{"compound": "CSe2", "space_group": "R-3c", "system": "at 1 GPa", "method": "r²SCAN+D4", "calculated smallest direct gap [eV]": 2.430}
{"compound": "FeCu2Au", "space_group": "R-3m", "system": "on the lattice of FePd2Au", "method": "vdW-DF-cx", "calculated band gap [eV]": 0.00}
{"compound": "NpBr₄", "space_group": "No. 141", "system": "biaxial ε∥ = +0.75%, (100) plane", "method": "CHGNet 0.3.0 (machine-learned potential)", "volume [Å³ per atom]": 33.9}
{"compound": "Tl₅Ti₄Sc", "space_group": "No. 123", "method": "DFT (PBEsol)", "net moment [μB per atom]": 0.05}
{"compound": "AlMn₃B₄", "space_group": "No. 47", "method": "SevenNet-l3i5 (machine-learned potential)", "remark": "doubtful: it relaxed to a cell whose proportions differ from the given one's by over 8%", "lowest optical phonon at the zone centre (negative if imaginary) [cm⁻¹]": 106.0}
{"compound": "ZnIr₃V₂", "space_group": "No. 123", "system": "pressure: 1.5 GPa", "method": "rSCAN", "density of states within about 0.2 eV of the Fermi level [states/eV per atom]": 0.861}
{"compound": "Sn₂HfTe₆", "space_group": "No. 12", "method": "r²SCAN+D3(BJ)", "lattice constant a [Å]": 15.12, "lattice constant b [Å]": 3.993, "lattice constant c [Å]": 9.908, "density [g/cm³]": 6.751, "mean distance to the nearest neighbour [Å]": 2.899, "β of the conventional cell [°]": 103.7}
{"compound": "CdAg₂SiS₂Se₂", "space_group": "No. 5", "method": "DFT (r2SCAN)", "volume [Å³ per atom]": 23.8}